{"compound": "manganomanganic oxide", "space_group": "I4₁/amd", "method": "PBEsol", "calculated widest band gap in the vicinity of the Fermi level [eV]": 0.231, "calculated highest occupied to lowest unoccupied eigenvalue gap [eV]": 0.231}
{"compound": "BiSbSe₂Te", "space_group": "R3m", "system": "ultrathin sheet, 2 layers thick", "method": "r2SCAN+rVV10", "remark": "doubtful", "ionization potential (IP) [eV]": 5.66}
{"compound": "Zn₂CdMgS₄(112̄0) surface", "space_group": "P3m1", "system": "7.8-Å-thick slab", "method": "PBEsol", "surface energy per unit area [J m⁻²]": 0.44}
{"compound": "aluminium nitride", "space_group": "I4/mmm", "system": "neutral interstitial O, biaxially strained by -2% in the (001) plane, supercell of 32 atoms, nitrogen-rich", "method": "MACE-MPA-0 (machine-learned potential)", "defect formation enthalpy ΔH_f [eV]": 4.16}
{"compound": "MoHfSi(100) surface", "space_group": "Pnma", "system": "3.5-Å-thick slab", "method": "PBEsol", "surface energy per unit area [J m⁻²]": 2.92}
{"compound": "In4TeSeS2", "space_group": "Cm", "method": "PET-MAD-S 1.6+D3(BJ) (machine-learned potential)", "heat of formation [eV/atom]": -0.65}
{"compound": "ReSTe", "space_group": "I4̄m2", "system": "neutral S-site vacancy, supercell of 24 atoms", "method": "PBE", "remark": "doubtful", "net spin magnetization integrated over the cell [μ_B]": 0.259, "largest local magnetic moment (spin contribution) [μ_B]": 0.246}
{"compound": "Ti₃SiO₈", "space_group": "P4̄m2", "system": "As on the O site (next to 2 Ti), site fraction 1/16", "method": "PBE", "net spin magnetization integrated over the cell [μ_B]": 1, "largest local magnetic moment (spin contribution) [μ_B]": 0.293}